Calculated properties

aqueous-phase reaction of H$_{3}$PO$_{4}$ with the cyclic silicon nitride cluster Si(OH)$_{2}$NH(SiH$_{2}$NH)$_{3}$ that breaks the Si–N bond of Si(OH)$_{2}$-NH, extra explicit waters: 3, etchant: 1 M, mechanism: associative by ωB97M-V/SMD//B3LYP-D4 (remark: this method missed its lab check; ωB97M-V's Si-N barriers are far below those from measured etch rates) -> gas-phase electronic energy component of the Gibbs free energy of activation at 25 °C -66.3 kJ/mol, solvation part of ΔG$_{act}$ (continuum model, T = 25 °C) 29.5 kJ/mol, ΔZPVE term in ΔG‡ (25 °C) 14.6 kJ/mol, thermal enthalpy part of the Gibbs energy barrier at 25 °C -3.5 kJ/mol, activation entropy term −TΔS‡ at 25 °C 64.1 kJ/mol
first transition state in the aqueous oxidation of the Ge-Si bond of GeH(SiH3)(OH)-SiH3 (a cluster model of SiGe) by H2O2, 3 further explicit waters, etchant at 1 mol/L, multistep oxidation; at this point: Si-O forms and 2 H transfers by B3LYP-D4/C-PCM -> Ge–Si_LG distance (LG: leaving group) 2.408 Å, imaginary frequency (absolute value) 606 cm-1
(100)-oriented Si$_{0.5}$Ge$_{0.5}$ with a 2×1 surface whose dimer atoms each carry one Cl, etch step (*Ge)SiCl3 → *GeCl + SiCl2(g) (SiCl2 leaving; once the site has reacted with 2 Cl2), at the Si that starts bonded to Cl at 2.07, Cl at 2.07, Cl at 2.08, Cl at 2.69 and Ge at 2.55 Å, whose 2.07 Å bond breaks, whose 2.55 Å bond breaks, 1.22 nm² cell by RPBE//r²SCAN+rVV10 (remark: not checked against measurements; includes the strain of a crowded layer; one random arrangement of the alloy; other bonds change too) -> reaction energy (to the separated products, at the best site found) -0.54 eV
the gas-phase reaction BiH2(tBu) → BiH + isobutane by transition-state theory on PBE0-D3(BJ) (remark: not checked against measurements; the products need a change of spin) -> log10 of the HPL rate constant k∞ in s⁻¹ at 200 °C -2.4, log10 of the HPL rate constant k∞ in s⁻¹ at 300 °C 0.4, log10 of the HPL rate constant k∞ in s⁻¹ at 400 °C 2.3